Calculated properties

Within a learned potential (on structures that it relaxed and DFT didn't), Ga4V2O9 (gallium vanadium oxide) (space group P-3c1) (ion: H, by: interstitial, directions: 1) is found to have a MLFF-predicted migration energy E_m of H_i along the easiest route of 0.774 eV. Within a learned potential (on structures that it relaxed and DFT didn't), Pd5B (palladium boride) (space group P21/c) (ion: H, by: interstitial, directions: 1) is found to have a MLFF-predicted migration energy E_m of H_i along the easiest route of 0.19 eV. Within a learned potential (on structures that it relaxed and DFT didn't), Mg3FeO4 (magnesium iron oxide) (space group C2/m) (ion: H, by: interstitial, directions: 1) is found to have a MLFF-predicted migration energy E_m of H_i along the easiest route of 0.466 eV. MgSi23 (magnesium silicide) (space group Pm-3n) (ion: H, by: interstitial, directions: 1) was studied in a learned potential (on structures that it relaxed and DFT didn't), where its MLFF-predicted migration energy E_m of H_i along the easiest route equals 0.93 eV.